First-principles data

single-silanol-terminated (101) surface of α-cristobalite SiO<sub>2</sub> with a hydroxyl density of 4.9 nm⁻², etch step (*O)3Ti(OH) + HF(g) + H2O(g) → (*O)3TiF + H2O(g) + H2O(g) (HF replacing OH, with H2O as the proton's relay; Ti in place of the reacting Si atom), simulation box with 1.63 nm² in-plane area / r²SCAN+rVV10 (remark: this method missed its lab check on barriers; a barrierless path may exist; a higher saddle may lie on the way; the saddle covers only a later part of the step; the saddle covers only part of the step) / reverse barrier (from the adsorbed products): 0.14 eV
(2×1)-reconstructed Si(100) carrying one Cl on every dimer atom, etch step Cl2(g) → Cl (near the surface, with no covalent bond to it) + Cl (on a further Si), with none of the surface's bonds parted (the first reaction of Cl2 near the Si-Ge back bond of (*Ge)SiCl3; once the site has reacted with 2 Cl2; Ge in place of two of the site's Si neighbours), periodic surface cell, 1.18 nm² in area / RPBE//r²SCAN+rVV10 (remark: r2SCAN+rVV10 missed its lab check on barriers; a higher saddle may lie on the way; another bond may react more easily; includes the strain of a crowded layer; the product is barely a minimum) / reverse barrier: 0.03 eV